First-principles data

1. solid Mg2(dmamp)2(acac)2, molecular crystal, space group P-1, Z = 1 in the primitive cell: rev-vdW-DF2 ⟨Mg–O⟩ 2.002 angstrom, ⟨Mg–N⟩ 2.269 angstrom, mean bridged Mg-Mg distance 3.025 Å, closest intermolecular H···H contact 2.14 angstrom, nearest O–H distance between neighboring molecules 2.53 angstrom, closest intermolecular C···C contact 3.37 angstrom